DFT results

- Ca2ScBiO6 [Fm-3m]: r2SCAN atomic volume 14 Å3/atom
- NaCl-type gallium monophosphide: GAM C44 27.31 GPa, Poisson's ratio (Hill) 0.309, polycrystalline longitudinal elastic wave velocity vl 4.831 km/s, transverse acoustic velocity vT in polycrystalline form 2.541 km/s, Debye temperature from elastic constants 328.5 K [expt.: GaP (F-43m): longitudinal speed of sound = 6.32 km/s (298 K), transverse speed of sound = 3.75 km/s; GaP (sphalerite, F-43m): Debye temperature = 446 K; GaP (zincblende, F-43m): Poisson's ratio = 0.307]
- MnPt3Ni12 [P4/mmm]: PET-OMat-S (machine-learned potential) G_Hill 86.96 GPa, polycrystalline Young's modulus (Hill) 227.0 GPa, C11 268.0 GPa, C12 159.3 GPa, C13 157.2 GPa, C33 265.1 GPa
- PbHgTe2 [C2/m], -2.4% biaxial strain in the (010) plane, other dimensions held: PBEsol electronic density of states near the Fermi level (within about 0.4 eV) 0.315 states/eV per atom, strain energy Es 13.05 meV per atom, direction-averaged in-plane stress σip (positive for tension) -3.038 GPa